With DFT-r2SCAN, we obtain for MgSe2O5 (Pbcn) (at 600 K) a κL along a of 2.0 W m⁻¹ K⁻¹, a b-direction phonon thermal conductivity kph of 1.4 W m⁻¹ K⁻¹ and a κL along c of 1.7 W m⁻¹ K⁻¹.

Calculations on TiSb3S8 (R-3m) (at 300 K) with r2SCAN+rVV10 yield a median group velocity of heat-carrying phonons along the direction of lowest thermal conductivity of 1.6 km/s and a median lifetime of heat-carrying phonons along the direction of lowest thermal conductivity of 62 ps.

Calculations on orthorhombic YBiO₃ (Pnma) with DFT-r2SCAN yield an average phonon frequency of the Y atoms of 183 cm^-1, an average phonon frequency of the Bi atoms of 107 cm^-1 and an average phonon frequency of the O atoms of 352 cm^-1.

Calculations on monoclinic CsAg₃Se₂ (C2/m) with HSE06+SOC yield a thermopower S (undoped, T = 600 K) of -404 μV K⁻¹ and a thermopower S (undoped, T = 900 K) of -292 μV K⁻¹.

With r2SCAN+U, we obtain for rhombohedral VMoF₆ (R3̄) a constant-volume specific heat (Cv, 298 K) of 0.629 J g⁻¹ K⁻¹.

With DFT-r2SCAN, we obtain for orthorhombic Er₂Y₅Pd₂Te₂ (Imm2) an rms vibrational amplitude of erbium along a single axis at T = 298 K of 0.103 angstrom, an rms vibrational amplitude of yttrium along a single axis at T = 298 K of 0.096 angstrom, an rms vibrational amplitude of palladium along a single axis at T = 298 K of 0.120 angstrom and an rms vibrational amplitude of tellurium along a single axis at T = 298 K of 0.091 angstrom.

Calculations on holes in monoclinic Zn(NO₃)₂·2H₂O (P2₁/c) with HSE06+SOC yield a thermoelectric power (TEP) at 600 K with doping of 1e+18 per cubic centimetre of 739 μV K⁻¹, a thermoelectric power (TEP) at 600 K with doping of 1e+19 per cubic centimetre of 541 μV K⁻¹, a thermoelectric power (TEP) at 600 K with doping of 1e+20 per cubic centimetre of 344 μV K⁻¹ and a thermoelectric power (TEP) at 600 K with doping of 1e+21 per cubic centimetre of 156 μV K⁻¹.

With DFT-r2SCAN, we obtain for β-Sr₂SiO₄ a dimensionless Fröhlich coupling strength for electrons of 2.74, a binding energy of the electron polaron of 146 meV, an electron polaron effective mass of 0.78 m0 and an average longitudinal optical (LO) phonon energy of 51 meV.

With DFT-r2SCAN, we obtain for MgTa2O6 (Pmn21) (remark: signs depend on the cell's orientation) a piezoelectric constant e15 of -2.26 C/m2, a piezoelectric constant e24 of -4.27 C/m2, a piezoelectric constant e31 of 0.16 C/m2, a piezoelectric constant e32 of -0.24 C/m2 and a piezoelectric constant e33 of 0.09 C/m2.

Calculations on Heusler Ni₂MnAl with DFT-r2SCAN yield an rms vibrational amplitude of nickel along a single axis at T = 0 K of 0.042 angstrom, an rms vibrational amplitude of manganese along a single axis at T = 0 K of 0.040 angstrom and an rms vibrational amplitude of aluminum along a single axis at T = 0 K of 0.048 angstrom.

With DFT-r2SCAN, we obtain for tetragonal Nb₄N₅ (I4/m) (at T = 600 K) (remark: metallic, and in good metals electrons carry most of the heat; by r2SCAN, their part is 6.7 W/(m K) at 300 K; the lattice part leaves out scattering by electrons, so may be too high) a κL of 6.8 W m⁻¹ K⁻¹, a lattice thermal conductivity κ_pure of isotopically pure material of 6.8 W m⁻¹ K⁻¹, a κ_lat (grain size 100 nm) of 4.7 W m⁻¹ K⁻¹, a lattice thermal diffusivity (D_lat) of 2.0 mm²/s, an isochoric heat capacity per unit volume of 3.40 MJ/(m³ K) and a heat-capacity-weighted mean anharmonic linewidth relative to frequency (%) of 2.2.

Calculations on hexagonal Ba₃Rh₂ZrO₉ (P6₃/mmc) with DFT-r2SCAN yield an rms vibrational amplitude of barium along a single axis at T = 298 K of 0.086 angstrom, an rms vibrational amplitude of rhodium along a single axis at T = 298 K of 0.054 angstrom, an rms vibrational amplitude of zirconium along a single axis at T = 298 K of 0.058 angstrom and an rms vibrational amplitude of oxygen along a single axis at T = 298 K of 0.086 angstrom.